Formula & System & Functional & Remark & Switching barrier E$_{b}$ [meV per 4-atom cell] \\
\hline
an SnS-type monolayer of SnTe & at +2% strain along the armchair axis with the other axis held, uniform polarization reversal at fixed lattice & r2SCAN & not checked against measurements & 61.59 \\
monolayer of GeSe isostructural with SnS & at -2% strain along the zigzag axis with the other axis held, uniform polarization reversal at fixed lattice & LDA & not checked against measurements & 24.99 \\